compound, symmetry, expt., theory, result
Cs₂NiSbP, P2₁/m, -, HSE06, calculated lowest direct bandgap 1.69 eV
ZnIr₂S₄, Fd3̄m, -, r²SCAN, formation energy per atom -0.64 eV atom⁻¹
VReB₂, I4₁md, -, GGA-PBE, bulk modulus 323 GPa
Ba3Ca2Ti2O9, R-3m, -, r²SCAN, ρ_calc 5.20 g/cm^3; formation energy with respect to competing phases 67 meV atom⁻¹; E_coh 6.07 eV atom⁻¹
PbMg(TeO₃)₂, P3m1, -, r²SCAN, calculated lowest direct bandgap 3.67 eV
BaCoWO₆, P312, -, r2SCAN+U, cell volume per atom 14.3 Å³/atom
CoMnAsO₆, P4₂nm, -, GGA-PBE, magnetic moment per atom 0.00 μB/atom
BaFe₄O₇, P6₃/m, -, r2SCAN+U, maximum local moment m_max 3.95 μB; magnetization 0.00 T; E(lowest non-FM order) − E(FM) -281 meV per magnetic atom
Na₂MgSb₂, P4/mbm, -, r²SCAN, cell volume per atom 28.0 Å³/atom
Ce2U5O13, P1, -, r2SCAN+U, cell volume per atom 14.8 Å³/atom
C₂NS₂Br₃, Cm, -, r2SCAN+D4, magnetic moment per atom 0.00 μB/atom
ScHTe, P6̄m2, -, r²SCAN, ρ_calc 5.75 g/cm^3; formation energy with respect to competing phases 14 meV atom⁻¹; E_coh 3.93 eV atom⁻¹
BaNi₂S₃, Cmcm, -, r²SCAN, formation energy per atom -1.06 eV atom⁻¹
Pd₄Pt₃Cu₄, C2/m, -, LDA, magnetic moment per atom 0.00 μB/atom
TiBAsO6, P1, -, DD-r2SCANH with spin-orbit coupling, energy by which the lowest direct gap exceeds the band gap with the DD-r2SCANH functional 0.23 eV
EuTe, P6₃/mmc, "EuTe (rock-salt, Fm-3m): formation enthalpy = -389.9 kJ/mol (298 K)", GGA-PBE, formation energy per atom -1.67 eV atom⁻¹